[optB88-vdW//rev-vdW-DF2] reaction Ru(acac)2(CO)2(g) + 6 H2O(g) → Ru(s) + 12 CO(g) + 13 H2(g), acac: acetylacetonate (remark: this method missed its lab check, putting depositions too far uphill): reaction energy without zero-point or thermal corrections = 17.80 eV, Gibbs free energy of reaction at 200 °C and 1 bar partial pressure of each gas = 2.80 eV, Gibbs free energy of reaction at 300 °C and 1 bar partial pressure of each gas = 0.34 eV, Gibbs free energy of reaction at 400 °C and 1 bar partial pressure of each gas = -2.14 eV
[rev-vdW-DF2] reaction MoO2Cl2(g) + 2/9 (CH3)3CNH2(g) → Mo(s) + 8/9 CO2(g) + 1/9 N2(g) + 2 HCl(g) + 2/9 H2O(g) (remark: this method missed its lab check, putting depositions too far uphill): reaction energy without zero-point or thermal corrections = 1.88 eV, Gibbs free energy of reaction at 200 °C and 1 bar partial pressure of each gas = 0.48 eV, Gibbs free energy of reaction at 300 °C and 1 bar partial pressure of each gas = 0.23 eV, Gibbs free energy of reaction at 400 °C and 1 bar partial pressure of each gas = -0.02 eV
[rev-vdW-DF2] reaction RhH(PF3)4(g) + Al(N(CH3)2)3(g) → RhAl(s) + 4 PF3(g) + 3 CH3NCH2(g) + 2 H2(g) (remark: this method missed its lab check, putting depositions too far uphill): reaction energy without zero-point or thermal corrections = 4.10 eV, Gibbs free energy of reaction at 200 °C and 1 bar partial pressure of each gas = -1.73 eV, Gibbs free energy of reaction at 300 °C and 1 bar partial pressure of each gas = -2.78 eV, Gibbs free energy of reaction at 400 °C and 1 bar partial pressure of each gas = -3.82 eV
[rev-vdW-DF2] reaction 5 NiAl(s) + Ni(PF3)4(g) → 4 AlF3(s) + 3 Ni2P(s) + AlP(s) (remark: this method missed its lab check, putting depositions too far uphill): reaction energy without zero-point or thermal corrections = -18.67 eV, Gibbs free energy of reaction at 200 °C and 1 bar partial pressure of each gas = -17.00 eV, Gibbs free energy of reaction at 300 °C and 1 bar partial pressure of each gas = -16.65 eV, Gibbs free energy of reaction at 400 °C and 1 bar partial pressure of each gas = -16.31 eV
[RPBE//rev-vdW-DF2] reaction NbH3Cp2(g) + Si2Cl6(g) + 5/2 H2(g) → NbSi2(s) + 2 CpH(g) + 6 HCl(g) (remark: this method missed its lab check, putting depositions too far uphill): reaction energy without zero-point or thermal corrections = 3.19 eV, Gibbs free energy of reaction at 200 °C and 1 bar partial pressure of each gas = 0.66 eV, Gibbs free energy of reaction at 300 °C and 1 bar partial pressure of each gas = 0.12 eV, Gibbs free energy of reaction at 400 °C and 1 bar partial pressure of each gas = -0.40 eV
[r²SCAN+rVV10//rev-vdW-DF2] reaction 7 CoSi(s) + Co(acac)3(g) → 4 Co2Si(s) + 3 SiO2(s) + 39/4 C(s) + 21/4 CH4(g), acac: acetylacetonate (remark: this method missed its lab check, putting depositions too far uphill): reaction energy without zero-point or thermal corrections = -16.03 eV, Gibbs free energy of reaction at 200 °C and 1 bar partial pressure of each gas = -18.34 eV, Gibbs free energy of reaction at 300 °C and 1 bar partial pressure of each gas = -18.74 eV, Gibbs free energy of reaction at 400 °C and 1 bar partial pressure of each gas = -19.12 eV
[rev-vdW-DF2] reaction W((CH3)3CN)2(N(CH3)2)2(g) + 2 SiHCl3(g) + 3 H2(g) → WSi2(s) + 2 CH3C(CH2)CH3(g) + 2 CH3NCH2(g) + 6 HCl(g) + 2 NH3(g) (remark: this method missed its lab check, putting depositions too far uphill): reaction energy without zero-point or thermal corrections = 6.18 eV, Gibbs free energy of reaction at 200 °C and 1 bar partial pressure of each gas = 1.55 eV, Gibbs free energy of reaction at 300 °C and 1 bar partial pressure of each gas = 0.63 eV, Gibbs free energy of reaction at 400 °C and 1 bar partial pressure of each gas = -0.29 eV
[optB88-vdW//rev-vdW-DF2] reaction Ir(CH2CHCHCH2)Cp(g) + 9 HCOOH(g) → Ir(s) + 18 CO(g) + 29/2 H2(g) (remark: this method missed its lab check, putting depositions too far uphill): reaction energy without zero-point or thermal corrections = 18.82 eV, Gibbs free energy of reaction at 200 °C and 1 bar partial pressure of each gas = 0.17 eV, Gibbs free energy of reaction at 300 °C and 1 bar partial pressure of each gas = -2.93 eV, Gibbs free energy of reaction at 400 °C and 1 bar partial pressure of each gas = -6.06 eV
[optB88-vdW//rev-vdW-DF2] reaction Rh(acac)3(g) + 9 Zn(C2H5)2(g) → Rh(s) + 9 Zn(g) + 45/2 C2H4(g) + 6 CO(g) + 21/2 H2(g), acac: acetylacetonate (remark: this method missed its lab check, putting depositions too far uphill): reaction energy without zero-point or thermal corrections = 27.88 eV, Gibbs free energy of reaction at 200 °C and 1 bar partial pressure of each gas = -0.08 eV, Gibbs free energy of reaction at 300 °C and 1 bar partial pressure of each gas = -5.14 eV, Gibbs free energy of reaction at 400 °C and 1 bar partial pressure of each gas = -10.17 eV
[optB88-vdW//rev-vdW-DF2] reaction Co(iPr-amd)2(g) + 4 SiH3Cl(g) → CoSi2(s) + 2 CH3CCH(g) + 2 SiCl2(g) + 4 CH3CN(g) + C2H4(g) + 11 H2(g), iPr-amd: N,N'-diisopropylacetamidinate (remark: this method missed its lab check, putting depositions too far uphill): reaction energy without zero-point or thermal corrections = 11.34 eV, Gibbs free energy of reaction at 200 °C and 1 bar partial pressure of each gas = -0.84 eV, Gibbs free energy of reaction at 300 °C and 1 bar partial pressure of each gas = -2.96 eV, Gibbs free energy of reaction at 400 °C and 1 bar partial pressure of each gas = -5.10 eV
[r²SCAN+rVV10//rev-vdW-DF2] reaction 2 Ru(C6H6)(chd)(g) + 3 SiH3N(CH3)2(g) → Ru2Si3(s) + 2 C6H6(g) + 3 CH3NCH2(g) + 6 C2H2(g) + 8 H2(g), chd: 1,3-cyclohexadiene (remark: this method missed its lab check, putting depositions too far uphill): reaction energy without zero-point or thermal corrections = 14.38 eV, Gibbs free energy of reaction at 200 °C and 1 bar partial pressure of each gas = 3.21 eV, Gibbs free energy of reaction at 300 °C and 1 bar partial pressure of each gas = 1.24 eV, Gibbs free energy of reaction at 400 °C and 1 bar partial pressure of each gas = -0.76 eV
[RPBE//rev-vdW-DF2] reaction Ni(dmap)2(g) + 1/2 Si2H6(g) → NiSi(s) + 2 CH3N(CH3)CH2C(CH3)O(g) + 5/2 H2(g), dmap: 1-dimethylamino-2-propoxide (remark: this method missed its lab check, putting depositions too far uphill): reaction energy without zero-point or thermal corrections = -0.83 eV, Gibbs free energy of reaction at 200 °C and 1 bar partial pressure of each gas = -3.56 eV, Gibbs free energy of reaction at 300 °C and 1 bar partial pressure of each gas = -4.05 eV, Gibbs free energy of reaction at 400 °C and 1 bar partial pressure of each gas = -4.54 eV
[optB88-vdW//rev-vdW-DF2] the reaction MoBr4(g) + 4 SiH3N(CH3)2(g) → MoSi2(s) + 4 HN(CH3)2(g) + 2 SiBr2(g) + 4 H2(g) (remark: this method missed its lab check, putting depositions too far uphill): reaction energy without zero-point or thermal corrections = 0.46 eV, Gibbs free energy of reaction at 200 °C and 1 bar partial pressure of each gas = -2.30 eV, Gibbs free energy of reaction at 300 °C and 1 bar partial pressure of each gas = -2.88 eV, Gibbs free energy of reaction at 400 °C and 1 bar partial pressure of each gas = -3.45 eV
[RPBE//rev-vdW-DF2] reaction TaI5(g) + 2 SiCl4(g) + 13/2 H2(g) → TaSi2(s) + 8 HCl(g) + 5 HI(g) (remark: this method missed its lab check, putting depositions too far uphill): reaction energy without zero-point or thermal corrections = 7.30 eV, Gibbs free energy of reaction at 200 °C and 1 bar partial pressure of each gas = 4.47 eV, Gibbs free energy of reaction at 300 °C and 1 bar partial pressure of each gas = 3.90 eV, Gibbs free energy of reaction at 400 °C and 1 bar partial pressure of each gas = 3.35 eV
[rev-vdW-DF2] the reaction Ni(iPr-dad)2(g) + Al(CH3)3(g) → NiAl(s) + 5 CH3CCH(g) + 4 HCN(g) + 17/2 H2(g), iPr-dad: 1,4-diisopropyl-1,4-diazabutadiene (remark: this method missed its lab check, putting depositions too far uphill): reaction energy without zero-point or thermal corrections = 17.94 eV, Gibbs free energy of reaction at 200 °C and 1 bar partial pressure of each gas = 4.64 eV, Gibbs free energy of reaction at 300 °C and 1 bar partial pressure of each gas = 2.37 eV, Gibbs free energy of reaction at 400 °C and 1 bar partial pressure of each gas = 0.09 eV
[optB88-vdW//rev-vdW-DF2] the reaction Ti(C6H6)2(g) + 1/2 [AlI3]2(g) + 3/2 H2(g) → TiAl(s) + 2 C6H6(g) + 3 HI(g) (remark: this method missed its lab check, putting depositions too far uphill): reaction energy without zero-point or thermal corrections = 2.68 eV, Gibbs free energy of reaction at 200 °C and 1 bar partial pressure of each gas = 1.22 eV, Gibbs free energy of reaction at 300 °C and 1 bar partial pressure of each gas = 0.93 eV, Gibbs free energy of reaction at 400 °C and 1 bar partial pressure of each gas = 0.65 eV